First-principles data

SiS2-type beryllium dichloride | HSE06 | E_f -1.6 eV per atom; vs expt.: formation enthalpy = -117.1 kcal/mol, or -1.693 eV/atom (α', direct combustion of elements)